First-principles data

compound  symmetry  case  functional  result
Tm3P2  P-3m1  -  r2SCAN+rVV10  calculated density 7.86 g/cm3; formation energy ΔE_cp relative to the most competing phases 46 meV/atom; DOS(E_F) 0.35 per eV per atom
cubic Ca6Sn2O  Fm-3m  interstitial O (O(i))  the study of a defect (r2SCAN, against HSE06's band edges)  E_form (mid-gap Fermi level, growth conditions favoring the defect) -0.32 eV; midgap interstitial formation energy E_form relative to the elemental phase -7.06 eV